Simulation summary

ZnHg₂Pb₂Se₅ in #119, lattice parameters set to Cd₂Hg₂ZnSe₅ values by DFT-PBEsol => reciprocal of the direction-averaged inverse hole effective mass 1.072 mₑ
TaScSr₂O₆ in #123, lattice parameters set to Ba₂ScTaO₆ values by DFT-r2SCAN (remark: doubtful) => reciprocal of the direction-averaged inverse hole effective mass 1.502 mₑ
AlZnPSe in #160 by optPBE-vdW => reciprocal of the direction-averaged inverse hole effective mass 0.315 mₑ, Voigt–Reuss–Hill shear modulus 36.79 GPa, Young's modulus (Voigt–Reuss–Hill average) 93.45 GPa, elastic constant C11 124.5 GPa, elastic constant C12 42.96 GPa
β-germanium nitride, applied [11̄00]–[112̄0] shear of +2.4% by DFT-HSE06 (remark: doubtful: two programs disagree under PBEsol) => reciprocal of the direction-averaged inverse hole effective mass 6.735 mₑ
CrCdTlI₆ in #149 by vdW-DF2 => reciprocal of the direction-averaged inverse hole effective mass 0.840 mₑ, maximum local spin moment 2.958 μB
1T-HfSe2 in P-3m1, +1.5% uniaxial strain along [1-100] by rev-vdW-DF2 => reciprocal of the direction-averaged inverse hole effective mass 0.308 mₑ, E(ε) − E(0) 1.844 meV/atom, uniaxial stress (tension positive) 1.631 GPa
VNbCaO₆ in #8 by DFT-PBEsol (remark: doubtful) => reciprocal of the direction-averaged inverse hole effective mass 3.728 mₑ
ordered Sr₀.₅Ca₀.₅Ti₂O₅ in #1 by DFT-r2SCAN (remark: doubtful) => reciprocal of the direction-averaged inverse hole effective mass 3.771 mₑ
Hg₃BeS₄ in #121 by DFT-r2SCAN => reciprocal of the direction-averaged inverse hole effective mass 0.237 mₑ
C5H4P2O3Te2 in P-1 by PBEsol+D3 => reciprocal of the direction-averaged inverse hole effective mass 1.263 mₑ
K₂Ge₂Se₅ in #14 by DFT-r2SCAN (remark: doubtful) => reciprocal of the direction-averaged inverse hole effective mass 2.654 mₑ
Sc2Se2Te in Immm, -0.5% biaxial strain in the (001) plane by mBJ => reciprocal of the direction-averaged inverse hole effective mass 0.282 mₑ
BaSr2MgSb2O in I4mm by DFT-PBEsol (remark: doubtful) => reciprocal of the direction-averaged inverse hole effective mass 0.328 mₑ
zirconium dioxide in #29, (010)-plane biaxial strain: +3%, cell clamped out of plane by DFT-r2SCAN => reciprocal of the direction-averaged inverse hole effective mass 2.230 mₑ, E(ε) − E(0) 24.64 meV/atom, average in-plane stress (σxx + σyy)/2 (tensile > 0) 10.16 GPa
C₂₀H₁₆Br₂ in #2, at 1.5 gigapascals by r2SCAN+D4 (remark: doubtful) => reciprocal of the direction-averaged inverse hole effective mass 3.238 mₑ
monoclinic Cu₂SiS₃, biaxially strained by -1.5% in the (001) plane by DFT-PBEsol => reciprocal of the direction-averaged inverse hole effective mass 0.523 mₑ, E(ε) − E(0) 4.438 meV/atom, average in-plane stress (σxx + σyy)/2 (tensile > 0) -2.802 GPa
ordered InTeCl₀.₅Br₀.₅ in #8 by rVV10 => reciprocal of the direction-averaged inverse hole effective mass 1.053 mₑ, Voigt–Reuss–Hill shear modulus 6.67 GPa, Young's modulus (Voigt–Reuss–Hill average) 17.64 GPa, νH 0.322
scandium chloride in #14, at 8 gigapascals by rev-vdW-DF2 => reciprocal of the direction-averaged inverse hole effective mass 0.884 mₑ
Al₆Si₅ in #167 by DFT-PBEsol => reciprocal of the direction-averaged inverse hole effective mass 0.342 mₑ, Voigt–Reuss–Hill shear modulus 42.88 GPa, Young's modulus (Voigt–Reuss–Hill average) 109.2 GPa, elastic constant C11 133.2 GPa, elastic constant C12 49.95 GPa
CaPb2Te3 in I4/mmm by optB88-vdW (remark: doubtful) => reciprocal of the direction-averaged inverse hole effective mass 0.242 mₑ
CaB₂F₈ in #164 by r2SCAN+rVV10 (remark: doubtful) => reciprocal of the direction-averaged inverse hole effective mass 6.963 mₑ
tetragonal lanthanum vanadate in #141, under uniaxial strain of -2% in the [100] direction by DFT-PBEsol (remark: doubtful) => reciprocal of the direction-averaged inverse hole effective mass 1.422 mₑ
SnHf₂SSe₅ in #156, biaxially strained by -2% in the (0001) plane by MGGAC => reciprocal of the direction-averaged inverse hole effective mass 0.317 mₑ
NiZnO₂ in #47 by DFT-HSE06 (remark: doubtful) => reciprocal of the direction-averaged inverse hole effective mass 0.837 mₑ